DFT results

With r2SCAN, we obtain for RhGeSbO6 in P-31c an in-plane (ab) hole effective mass of 4.0 m₀ and a hole effective mass along the c axis of 1.7 m₀.
Calculations on triclinic BrMoO4Sm in P-1 with r2SCAN yield an effective mass of holes in the a direction of 0.46 m₀.
With r2SCAN+rVV10, we obtain for C13H18ClNO2 in P-1 a m_h* at 22° from [10−1] of 2.9 m₀ and a m_h* at 27° from [111] of 15 m₀.
With r2SCAN+rVV10, we obtain for rhombohedral Br6RbScTl2 in R-3 an in-plane (ab) hole effective mass of 1.7 m₀ and a hole effective mass along the c axis of 10 m₀.
Calculations on monoclinic C2HO2Cl3 in P21/c with r2SCAN+rVV10 yield a hole effective mass at 16° from the normal to the ab plane of 7.2 m₀, a b-axis hole effective mass of 10 m₀ and an effective hole mass along a direction 16° from the a axis of 17 m₀.
Calculations on rhombohedral At2SnY2 in R-3m with r2SCAN+rVV10 yield an in-plane (ab) hole effective mass of 0.48 m₀ and a hole effective mass along the c axis of 5.5 m₀.
Calculations on monoclinic AsBr3K in C2/m with r2SCAN+rVV10 yield a b-axis hole effective mass of 2.1 m₀, an effective mass of holes in the a direction of 2.5 m₀ and a hole effective mass perpendicular to the ab plane of 16 m₀.
With r2SCAN, we obtain for Ag3SF in R3 an in-plane (ab) hole effective mass of 1.6 m₀ and a hole effective mass along the c axis of 1.0 m₀.
With r2SCAN, we obtain for LaZr3F15 in R3m an in-plane (ab) hole effective mass of 21 m₀ and a hole effective mass along the c axis of 31 m₀.
Calculations on monoclinic Ag3AsF6I2 in C2/m with r2SCAN+rVV10 yield a hole effective mass along the c axis of 0.42 m₀, a b-axis hole effective mass of 0.99 m₀ and an effective mass of holes in the a direction of 2.5 m₀.
With r2SCAN, we obtain for monoclinic Mg2O8Pt3 in C2/m an effective hole mass along a direction tilted 2° from the c axis of 1.4 m₀, a b-axis hole effective mass of 2.1 m₀ and a hole effective mass at 2° from the normal to the bc plane of 3.1 m₀.
Calculations on monoclinic Nb2O6U in C2/m with r2SCAN+U yield a b-axis hole effective mass of 2.6 m₀ and an effective hole mass along a direction 5° from the a axis of 8.9 m₀.
With r2SCAN, we obtain for rhombohedral KIF6 (potassium hexafluoroiodate) in R-3 an in-plane (ab) hole effective mass of 9.9 m₀ and a hole effective mass along the c axis of 4.0 m₀.
With r2SCAN, we obtain for triclinic AgO6Y3 in P-1 a hole effective mass m_h* at 2° from [010] of 0.73 m₀, an effective hole mass along a direction 4° from the a axis of 8.6 m₀ and a hole effective mass at 3° from the normal to the ab plane of 27 m₀.
Calculations on Ac2PtO4 in Cmce with r2SCAN yield a hole effective mass along the c axis of 1.1 m₀, a b-axis hole effective mass of 1.1 m₀ and an effective mass of holes in the a direction of 48 m₀.
With r2SCAN, we obtain for trigonal BaIrO6Ru in P312 an in-plane (ab) hole effective mass of 18 m₀.